{"formula": "uncovered Ta(110) surface", "case": "reaction W(CO)5* → W(CO)4* + CO* (further dissociation; following W(CO)6 → W(CO)5* + CO*; the grafted W is bonded to four Ta of the surface), 1.23 nm² cell", "xc": "r2SCAN+rVV10", "remark": "the starting surface has a lower form", "Bader net atomic charge on the reacting W atom, transition state [e]": 1.13, "Bader net atomic charge on the reacting C atom, transition state [e]": -0.44}